DFT results

Within DFT-r2SCAN, Ti2O (space group Pnnm) is found to have a theoretical density of 5.12 g/cc, an E_compound − E_competing phases of -31 meV atom⁻¹, a cohesive energy per atom of 6.06 eV/atom and a DOS at the Fermi level of 0.36 per eV per atom. Experimentally, Ti2O (hexagonal, P-3m1) has a density of 5 g/cm³ (X-ray density).
Sb₂Si₃S₆ (space group P1̄) was studied in a fit to the RPA's screening (on r²SCAN's bands), where its screening wave vector equals 1.19 Å⁻¹.
Within DFT-r2SCAN, YCo (space group P6₃/mmc) is found to have a theoretical density of 5.87 g/cc, a cohesive energy per atom of 4.52 eV/atom and a DOS at the Fermi level of 0.534 per eV per atom.
Within DFT-r2SCAN, Pt3C (space group P-3) is found to have a volume of 14.2 A^3/atom.
CdAlBiSe (space group P3m1) was studied in r²SCAN+D4, where its shear modulus of elasticity equals 20 GPa and its modulus of elasticity equals 53 GPa.
Ga2Sn2O3 (space group P2/m) was studied in r²SCAN+rVV10, where its net magnetization equals 0.00 Bohr magnetons per atom.
Within r²SCAN+rVV10, LaBiRuO₅ (space group P1̄) (spin-unpolarized) is found to have a formation energy per atom of -2.06 eV/atom.
A (312)-oriented surface of Sn₂Ge (space group C2/m) was studied in DFT-r2SCAN, where its vacuum work function equals 4.20 eV.
LiCa₂Cu₄FeO₈ (space group P4̄m2) was studied in r²SCAN+U, where its highest magnetic moment on any atom equals 2.70 Bohr magnetons, its spontaneous magnetization equals 0.00 T and its energy by which FM order is favored over the best competing order equals -32 meV per magnetic atom.
Within DFT-r2SCAN, PdGaAl (space group P4/nmm) is found to have a net magnetization of 0.00 Bohr magnetons per atom.
RbCl₄F₅ (space group I4/m) was studied in diffusion Monte Carlo on cohesion (with LDA's fixed nodes, against r²SCAN), where its diffusion Monte Carlo correction to the cohesive energy equals -0.11 eV/atom.
Within DFT-r2SCAN, a (112̄0)-oriented surface of Fe₇B₃ (space group P6₃mc) is found to have a surface energy of 2.68 J m-2.